GGA-PBEsol run on pristine Co(0001), band of the symmetric C-H stretch of CH3 bonded to C (one mode per cell) at the reacting site after the step EtSH → SEt* + H* (EtSH dissociates at a bond to H), supercell cross-section 0.8 nm² (remark: not checked against measurements; the product may have lower forms) finished: integrated IR absorption intensity per cell, polarised along the surface normal = 4.2 km/mol
rev-vdW-DF2 run on (101)-oriented alpha-cristobalite SiO2 with 4.9 Q3 Si-OH surface sites per nm², band of the C-C stretch of CH bonded to two C and Hf (the lower in wavenumber of 2 such; 2 modes per cell) at the reacting site before the step O-Hf(C5H5)2Cl* + H2O → O-Hf(C5H5)2(OH)* + HCl (earlier: HfCp2Cl2 binds at O-H and loses Cl as HCl), supercell cross-section 1.6 nm² (remark: not checked against measurements) finished: integrated IR absorption intensity per cell, polarised along the surface normal = 1.5 km/mol